Calculated properties

HfZrSe2Te2, sheet; LDA (remark: doubtful); density of states within about 0.2 eV of the Fermi energy: 0.216 states/eV per atom
β-cobalt aluminide, at 6 gigapascals; rSCAN; density of states within about 0.2 eV of the Fermi energy: 0.327 states/eV per atom; average vF: 3.117 10⁵ m/s; direction-averaged ωp: 3.941 eV; bulk resistivity × MFP, directional mean: 18.79 10⁻¹⁶ Ω m²